Simulation summary

tetragonal Rh9 Ti2 Zn1 (space group P4/mmm) / r2SCAN / absorption of a small sphere in water (400 to 700 nm): 8.4 μm²/μm³ / absorption of a small sphere in water (700 to 1350 nm): 2.6 μm²/μm³
orthorhombic Ca1 Rh1 Zn1 (space group Pnma) / r2SCAN / absorption of a small sphere in water (400 to 700 nm): 19 μm²/μm³ / absorption of a small sphere in water (700 to 1350 nm): 5.9 μm²/μm³
hexagonal Al6 Co1 Ge2 (space group P-62m) / r2SCAN / absorption of a small sphere in water (400 to 700 nm): 6.4 μm²/μm³ / absorption of a small sphere in water (700 to 1350 nm): 3.1 μm²/μm³
VNi15Sn4 (space group P4/mmm) / r2SCAN / absorption of a small sphere in water (400 to 700 nm): 17 μm²/μm³ / absorption of a small sphere in water (700 to 1350 nm): 2.7 μm²/μm³